Computed values

HISS predicts that a substitutional germanium impurity adjacent to a substitutional indium impurity (Ge_{Si}–In_{Si}) in Si-I (net spin 1 μB at charge 0 and 0 μB at charge -1) (remark: from an extrapolated curve; such barriers missed their lab check, and real ones can be far lower) has a classical activation energy for electron capture at charge 0, from the CC diagram of 1.06 eV, a ΔE_b for e⁻ capture (Marcus), initial charge state 0 of 1.45 eV, a classical barrier for hole capture at charge state -1 (configuration-coordinate diagram) of 0.03 eV and a nonradiative hole capture barrier in the Marcus approximation, charge state -1 before capture of 0.01 eV.

r²SCAN+rVV10 on rev-vdW-DF2 geometries gives an ordered monolayer of the phosphonic acid C11H26NO3P (R-PO(OH)2 → RPO3H* + H*, R = 11-aminoundecyl, H* on a surface anion) on clean AlN(10-10) surface (3.24 molecules per nm², 1 per cell) (remark: not checked against measurements; protons moved, so the layer isn't quite the equation's product) an average reaction energy per adsorbate (uncoated surface and gas as reference, negative = favourable) of -7.78 eV.